Simulation summary

GW (G0W0 from r2SCAN) gives La₂O₉SiZr₂ [C2/m, no. 12] a calculated E_g (direct) of 5.989 eV.
HSE12 gives Co₄Rh₄W [Cm, no. 8] a density of states within about 0.2 eV of the Fermi energy of 0.365 states/eV per atom, a spin polarization near the Fermi level of -34.65 % and a largest local magnetic moment (spin contribution) of 2.322 μB.
DFT (PBEsol) predicts that Ag3Al5 [Cm] (-1% biaxial strain in the (001) plane) has a density of states within about 0.2 eV of the Fermi energy of 0.255 states/eV per atom, an energy difference ΔE with respect to the unstrained lattice of 1.746 meV/atom and a mean in-plane stress σ_∥ (positive = tensile) of -1.692 GPa.
r2SCAN+D3(BJ) predicts that Br₅C₂F₆SeTa [Cmc2₁, no. 36] has a mean atomic volume of 24 A^3/atom.